Computed values

Formula, System, Method, Remark, "E_B(O 1s) − ⟨E_B(O 1s, defect-free film)⟩ [eV]"
low-density amorphous InGaZnO4 (5.53 g/cm³), "O atom (of a hydroxyl; neighbours Ga at 1.90 Å (which has 4 O), Ga at 1.97 Å (6 O); H at 1.021 Å; 1.02 Å from the defect) at interstitial H (charge -1; as a hydroxyl; nearest metals Ga at 2.4 Å, Ga at 2.5 Å, Zn at 2.5 Å, Zn at 2.7 Å and In at 2.9 Å)", LAK ΔSCF on r2SCAN geometries, "a learned potential made the glass; metals trap two of the electrons, and in HSE06 such forms are almost never as stable as charge +1; includes a lasting rearrangement of the glass; without the cell's charged background, about 0.2 eV higher per unit of positive charge", 1.05